Calculated properties

According to HSE, C9H21Bi (Pc) has a calculated smallest direct band-gap energy Eg,dir of 4.70 eV, a bandgap calculated with spin–orbit coupling (SOC) of 4.42 eV and a calculated lowest direct bandgap including spin-orbit interaction of 4.43 eV. According to r²SCAN, Tl2(HF2)2F (P-1) has a calculated smallest direct band-gap energy Eg,dir of 3.04 eV and a bandgap calculated with spin–orbit coupling (SOC) of 2.86 eV. According to HSE, SrAgAsO4 (Imma) has a calculated smallest direct band-gap energy Eg,dir of 3.06 eV and a bandgap calculated with spin–orbit coupling (SOC) of 3.05 eV. According to HSE, CaN2Br2 (C2/m) has a calculated smallest direct band-gap energy Eg,dir of 6.62 eV, a bandgap calculated with spin–orbit coupling (SOC) of 6.12 eV and a calculated lowest direct bandgap including spin-orbit interaction of 6.44 eV. At the HSE level, ZnCl2·3H2O (P-1) shows a calculated smallest direct band-gap energy Eg,dir of 5.94 eV and a bandgap calculated with spin–orbit coupling (SOC) of 5.93 eV. According to HSE, C12H16Br2N4NiO4 (P2_1/c) has a calculated smallest direct band-gap energy Eg,dir of 3.97 eV. According to r²SCAN, Nb2RaXe5F22 (Fmmm) has a calculated smallest direct band-gap energy Eg,dir of 3.63 eV and a bandgap calculated with spin–orbit coupling (SOC) of 3.35 eV. At the HSE level, Cu3Fe2Se6O18 (P2_1/c) shows a calculated smallest direct band-gap energy Eg,dir of 3.36 eV. According to HSE, CsKZrS3 (C2/c) has a calculated smallest direct band-gap energy Eg,dir of 3.12 eV and a bandgap calculated with spin–orbit coupling (SOC) of 3.00 eV. According to HSE, K2GeTeO6 (R3) has a calculated smallest direct band-gap energy Eg,dir of 4.96 eV, a bandgap calculated with spin–orbit coupling (SOC) of 4.79 eV and a calculated lowest direct bandgap including spin-orbit interaction of 4.95 eV. According to GW (G0W0 from r²SCAN), Ga4Sr3O9 (P-1) has a calculated smallest direct band-gap energy Eg,dir of 5.59 eV, a spectral weight of the quasiparticle peak at the VBM of 0.77, a Z factor at the conduction band edge of 0.85, a bandgap calculated with spin–orbit coupling (SOC) of 5.53 eV and a calculated lowest direct bandgap including spin-orbit interaction of 5.59 eV. According to r²SCAN+rVV10, ScTlK2Cl6 (R3) has a calculated smallest direct band-gap energy Eg,dir of 3.81 eV and a bandgap calculated with spin–orbit coupling (SOC) of 3.67 eV. According to r²SCAN+rVV10, C14H9Cl3N2OS (P-1) has a calculated smallest direct band-gap energy Eg,dir of 3.20 eV. At the HSE level, Sr2AgIrO6 (P-1) shows a calculated smallest direct band-gap energy Eg,dir of 1.59 eV. According to HSE, CeLa2Rb3S6 (C2/m) has a calculated smallest direct band-gap energy Eg,dir of 3.04 eV. According to HSE, NaCa2SbO (P4/mmm) has a calculated smallest direct band-gap energy Eg,dir of 1.35 eV, a bandgap calculated with spin–orbit coupling (SOC) of 1.17 eV and a calculated lowest direct bandgap including spin-orbit interaction of 1.17 eV. According to r²SCAN, PaMnNaN3 (C2/m) has a calculated smallest direct band-gap energy Eg,dir of 0.61 eV and a bandgap calculated with spin–orbit coupling (SOC) of 0.43 eV. At the HSE level, PdCoNa2O4 (P2/m) shows a calculated smallest direct band-gap energy Eg,dir of 2.43 eV. At the HSE level, PdLa2O2 (I4/mmm) shows a calculated smallest direct band-gap energy Eg,dir of 0.46 eV and a bandgap calculated with spin–orbit coupling (SOC) of 0.29 eV. According to HSE, Nb3Ba5O3F20 (P6_3/m) has a calculated smallest direct band-gap energy Eg,dir of 2.99 eV. According to HSE, Mn3CrP6O24 (R3) has a calculated smallest direct band-gap energy Eg,dir of 1.04 eV. According to GW (G0W0 from r²SCAN), AlGaZnTe4 (I-4) has a calculated smallest direct band-gap energy Eg,dir of 2.82 eV, a spectral weight of the quasiparticle peak at the VBM of 0.78, a Z factor at the conduction band edge of 0.79, a bandgap calculated with spin–orbit coupling (SOC) of 2.01 eV and a calculated lowest direct bandgap including spin-orbit interaction of 2.54 eV. According to HSE, NaSbP2S6 (P2_1) has a calculated smallest direct band-gap energy Eg,dir of 3.10 eV, a bandgap calculated with spin–orbit coupling (SOC) of 2.91 eV and a calculated lowest direct bandgap including spin-orbit interaction of 3.00 eV. At the HSE level, LiAmCl4 (I41/a) shows a calculated smallest direct band-gap energy Eg,dir of 2.94 eV.